First-principles data

diamond (carbon), Be<sub>C</sub>, μ<sub>tot</sub>(q = +1) = 3 μB, μ<sub>tot</sub>(q = 0) = 2 μB | HISS (remark: the spin is unsure; such values missed their lab check) | emission bandwidth at 0 K for electron capture by a center of charge +1 0.50 eV
MgSiO<sub>3</sub> in non-crystalline form, reaction Si-O + NH3 → Si-NH2 + H-O of one molecule with one Si-O bond, at one 1.56 Å bond picked for a low transition state and for a low product, with the attacked Si bonded to 4 O, and the leaving O to 1 Si and 1 Mg at an angle of 135° to the bond | transition-state theory on r²SCAN+rVV10 (remark: not checked against measurements; a learned potential made the glass; other bonds change too; the search is unsure in glasses with a metal; includes the molecule's move from another atom, where it may react more easily; the attacked bond doesn't fully break; a higher saddle may lie on the way; no tunnelling or back reaction) | log₁₀ of the elementary-step rate constant in s⁻¹ once the molecule has reached the bond, at 400 °C 1.8 | log₁₀ of the elementary-step rate constant in s⁻¹ once the molecule has reached the bond, at 900 °C 6.4
L12 NbRu<sub>3</sub> | HSE06 hybrid DFT (remark: not checked against measurements; this method has a lower state, which isn't used) | resistivity–mean free path product, constant-λ approximation 4.91 ×10⁻¹⁶ Ω m²
am-InGaZnO<sub>4</sub>, O atom (bonded to 1 In and 3 Zn at 1.87 to 2.18 Å), quenched structure 4, no defects | LAK on r²SCAN geometries (remark: such values missed their lab check; a learned potential made the glass; the sign means little, as η is near 1) | electric quadrupole coupling constant C_Q of the O-17 nucleus -2.24 MHz
gas-phase DEA channel Te(OH)<sub>2</sub> + e⁻ → Te(OH)⁻ + OH | PBE0-D3(BJ)//ωB97X-D3(BJ) (remark: not checked against measurements) | thermochemical threshold at 0 K 1.02 eV
4-layer MoS<sub>2</sub> slab with stacking order AbA BcB CaC AbA, planes listed from the bottom, A/B/C for anions, doped via symmetric top and back gates, Fermi-Dirac smearing of 300 K, atomic coordinates frozen | rev-vdW-DF2 (remark: not checked against measurements) | fraction of free carriers localised on layer 1 from the bottom at a hole concentration of 3×10¹³ cm⁻² 0.11 | fraction of free carriers localised on layer 2 from the bottom at a hole concentration of 3×10¹³ cm⁻² 0.28 | fraction of free carriers localised on layer 3 from the bottom at a hole concentration of 3×10¹³ cm⁻² 0.38 | fraction of free carriers localised on layer 4 from the bottom at a hole concentration of 3×10¹³ cm⁻² 0.23 | fraction of free carriers localised on layer 1 from the bottom at a hole concentration of 1×10¹³ cm⁻² 0.05 | fraction of free carriers localised on layer 2 from the bottom at a hole concentration of 1×10¹³ cm⁻² 0.28
MoO2Cl2 adsorbed on GaN(0001), with NH2 on three in four of the top Ga atoms and NH3 on the rest, coverage 0.95 per nm², intact | ωB97M-V//r²SCAN+rVV10 (remark: not checked against measurements; the slab has an unscreened polarization field) | adsorbate binding energy E<sub>b</sub> (more negative = stronger binding) -0.60 eV
hydroxylated monoclinic ZrO<sub>2</sub> (-111) surface with a bridging OH density of 4.5 nm⁻², reaction Ru(PhEt)(Et-chd) → Ru(PhEt)* + Et-chd (Ru(PhEt)(Et-chd) = (1-ethyl-1,4-cyclohexadiene)(ethylbenzene)ruthenium), supercell area 1.33 nm², p<sub>gas</sub> = 10 Pa | transition-state theory on HSE06-D3(BJ)//r²SCAN+rVV10 (remark: r2SCAN+rVV10 missed its lab check on sticking probabilities; a lower path may exist; a structure isn't fully relaxed; with estimated vibrations) | base-10 logarithm of the per-site net rate in s⁻¹ at 150 °C, assuming no competing reactions -11.1 | base-10 logarithm of the per-site net rate in s⁻¹ at 250 °C, assuming no competing reactions -8.6 | base-10 logarithm of the per-site net rate in s⁻¹ at 350 °C, assuming no competing reactions -7.5 | base-10 logarithm of the per-site net rate in s⁻¹ at 450 °C, assuming no competing reactions -6.6
Al_Zn point defect close to the interface of amorphous HfO<sub>2</sub> on amorphous InGaZn<sub>4</sub>O<sub>7</sub>, within non-crystalline InGaZn<sub>4</sub>O<sub>7</sub>, 2.3 Å from interface no. 1 | TASK (remark: one site in one model; shallow levels aren't counted) | thermodynamically stable charge state for all Fermi levels in the gap of amorphous InGaZn<sub>4</sub>O<sub>7</sub> 1 e
Co(cyclo[CCHCHCHCH])(CO)2 adsorbed on Co/Si-terminated CoSi2(110) | rev-vdW-DF2 | C–O bond length in the adsorbate 1.18 angstrom
(0001)-oriented β-Si<sub>3</sub>N<sub>4</sub> surface exposing 6.0 Si-H sites/nm² and 6.0 NH sites/nm², reaction Si-H* + SiMe3(NMe2) → Si-SiMe3* + HNMe2 (SiMe3(NMe2) = (dimethylamino)trimethylsilane), supercell area 1.50 nm², p<sub>gas</sub> = 10 Pa | transition-state theory on r²SCAN+rVV10 (remark: this method missed its lab check on sticking probabilities; with estimated vibrations) | log10 of the prefactor of the reaction from the adsorbed state in s⁻¹ at 250 °C 8.7 | lg(k/s⁻¹) for the reaction starting from the adsorbed state, 250 °C -15.0
polar orthorhombic HfO<sub>2</sub> with Si substituting for 3.12% of the cations, zero stress, single Hf<sub>31</sub>SiO<sub>64</sub> SQS, single domain, axis 1 ∥ long axis, axis 3 ∥ P (fluorite reference) | DFT-LDA (remark: not checked against measurements) | piezoelectric strain coefficient d<sub>33</sub> -2.3 pm/V | piezoelectric strain coefficient d<sub>31</sub> -2.9 pm/V | piezoelectric strain coefficient d<sub>32</sub> -1.8 pm/V | piezoelectric strain coefficient d<sub>15</sub> -3.5 pm/V | piezoelectric strain coefficient d<sub>24</sub> 8.7 pm/V | thin-film piezoelectric coefficient d33,f along c, substrate-clamped -3.87 pm/V
3C-silicon carbide (F-43m), Nb<sub>C</sub>, 1×10²⁰ cm⁻³ defects in the +3 charge state, Nb displaced on relaxation into an interstitial–vacancy-like pair, without phonon–carrier scattering | r²SCAN + T-matrix and Boltzmann transport (remark: this method missed its lab check on dopants that give free carriers; the defect's scattering is probably a little low) | defect contribution to the mean phonon scattering rate at 2 THz 1.3 ns⁻¹ | defect contribution to the mean phonon scattering rate at 3 THz 10 ns⁻¹ | defect contribution to the mean phonon scattering rate at 4 THz 89 ns⁻¹ | defect contribution to the mean phonon scattering rate at 6 THz 420 ns⁻¹ | defect contribution to the mean phonon scattering rate at 8 THz 230 ns⁻¹ | defect contribution to the mean phonon scattering rate at 12 THz 210 ns⁻¹
amorphous SiO<sub>2</sub> bearing 4.1 OH groups per square nanometer, C atom (in a molecule with no bond to the surface; bonded to 4 C) of intact adsorbed dicobalt hexacarbonyl tert-butylacetylene, adsorbed at an areal density of 0.69/nm² | r²SCAN ΔSCF on r²SCAN+rVV10 geometries (remark: not checked against measurements; one small patch, and a learned potential made the glass; the surface is metastable, as it has a lower form) | core-level C 1s binding-energy shift (relative to C bonded to 4 C in gaseous CCTBA) -0.86 eV | initial-state part of the C 1s shift (relative to C bonded to 4 C in gaseous CCTBA) -0.22 eV | final-state (screening) part of the C 1s shift (relative to C bonded to 4 C in gaseous CCTBA) -0.64 eV
dissociation of BH<sub>2</sub>OCH(CH<sub>2</sub>N(CH<sub>3</sub>)<sub>2</sub>)(CH<sub>3</sub>)* into dmap* and BH<sub>2</sub>* on the Cu(111) surface, dmap: 1-dimethylamino-2-propoxide | r²SCAN+rVV10//rev-vdW-DF2 (remark: the same calculation in rev-vdW-DF2 missed its lab check) | E<sub>a</sub> from the adsorbed reactant 1.07 eV | transition-state level on the energy profile, with the gas-phase reactant as zero 0.01 eV
CHCHCHC on I-precovered Rh(111) (3.0 I/nm²), 1.01 nm² of surface per periodic cell | rev-vdW-DF2 | q<sub>Bader</sub>(ads) -0.55 e | ΔWF on adsorption -0.28 eV | ω<sub>max</sub> of the adsorbate (harmonic) 3060 1/cm
a vacancy of P beside a vacancy of P in the same plane in free-standing monolayer phosphorene | r²SCAN+rVV10 + spin-orbit coupling (remark: such values missed their lab check) | transition level ε(0/-) measured from the VBM 1.40 eV | transition level ε(0/-) measured down from the CBM -0.37 eV | ε(0/-1) − E<sub>vac</sub> -3.80 eV
reaction H<sub>2</sub>* + F* → HF* + H* on Si/Ti-terminated Ti<sub>5</sub>Si<sub>3</sub>(0001) | RPBE//rev-vdW-DF2 (remark: the program warned about an electronic state; its magnetic state may differ from rev-vdW-DF2's; a much lower path may exist) | activation energy relative to the separately adsorbed reactants 2.52 eV
gaseous AlCl, name: aluminium monochloride | ωB97X-D3(BJ) | vibrational zero-point energy 0.030 eV | ω<sub>harm</sub> 486 1/cm
the reaction Ir(acac)(CO)* → Ir(acac)* + CO* on Ir(111), acac: acetylacetonate | harmonic transition-state theory on optB88-vdW//rev-vdW-DF2 (remark: the same calculation in rev-vdW-DF2 missed its lab check on barriers) | lg(k<sub>fwd</sub>/s⁻¹) at 200 °C 8.5 | lg(k<sub>fwd</sub>/s⁻¹) at 300 °C 9.1 | lg(k<sub>fwd</sub>/s⁻¹) at 400 °C 9.5 | log10 of the reverse rate constant in s⁻¹ at 300 °C, per site at unit coverages 10.3
tetragonal PbTiO<sub>3</sub>(001) film (space group P4mm) between two short-circuited RuO<sub>2</sub>-terminated SrRuO<sub>3</sub>(001) electrodes, ferroelectric thickness 17 cation layers, PbO terminal planes, -2% strain along both in-plane axes, cubic perovskite SrRuO<sub>3</sub> contacts strained to match the film, abrupt interfaces, one domain, first layer next to the electrode that P points away from | r²SCAN+rVV10 (remark: not checked against measurements) | layer-averaged cation Bader charge (cation layer 13) 1.43 e | layer-averaged cation Bader charge (cation layer 14) 2.28 e | layer-averaged cation Bader charge (cation layer 15) 1.43 e | layer-averaged cation Bader charge (cation layer 16) 2.27 e | layer-averaged cation Bader charge (cation layer 17) 1.41 e
bond-breaking step N<sub>2</sub>H<sub>4</sub>* → NH<sub>2</sub>NH* + hydrogen adatom on ruthenium (0001) with a preadsorbed NH density of 9.8 nm⁻², 1.02 nm² of surface per periodic cell | optB88-vdW//rev-vdW-DF2 (remark: not checked against measurements; the layer rearranges into a higher form than its reference, and a lower one may exist) | reaction energy relative to isolated adsorbed species, without coadsorbate interactions 0.52 eV
gaseous SiBrI⁺, doublet, cation of: bromoiodosilylene | ωB97X-D3(BJ) | Si-Br internuclear distance 2.121 angstrom | Si-I internuclear distance 2.325 angstrom | ∠Br–Si–I 123 degrees
wurtzite-structure AlN containing 4.17 at.% zinc and 4.17 at.% zirconium relative to total cations, zero stress, single Al<sub>44</sub>Zn<sub>2</sub>Zr<sub>2</sub>N<sub>48</sub> SQS, homogeneous polarization switching via the nonpolar h-BN-like phase | DFT-LDA (remark: the same calculation in r2SCAN+rVV10 missed its lab check; real films switch at far lower fields) | intrinsic switching field from the maximum slope of the energy path, forward 24.5 MV/cm | intrinsic E<sub>c</sub> from the steepest slope of the path (backward) 24.5 MV/cm